DFT results

Task: estimate the transition-state theory on optB88-vdW//r²SCAN+rVV10 result for the reaction O-H* + Ru(tmm)(CO)3 → O-Ru(CO)3(tmm·H)* (Ru(tmm)(CO)3 = tricarbonyl(trimethylenemethane)ruthenium) at a full inhibitor layer of butyl(dimethylamino)dimethylsilane (bound by SiMe2(nBu)(NMe2) + H* → SiC6H15* + C2H7N; 2.1 per nm²) on a-SiO2 with a surface OH coverage of 4.1 per nm² (10 Pa gas pressure, 1.45 nm² cell) (remark: not checked against measurements; from a constrained structure, not a true saddle; one patch of a glass that a learned potential made; the slab has a lower form; with estimated vibrations).
Answer: Arrhenius activation energy of the surface reaction starting from the adsorbed state at 250 °C 1.29 eV, log10 of the rate constant from the adsorbed state in s⁻¹ at 250 °C -0.5, base-10 logarithm of the reverse rate coefficient in s⁻¹ at 250 °C 5.8 and log₁₀ of the forward reaction rate per surface site (s⁻¹) at 250 °C, back reaction ignored -9.3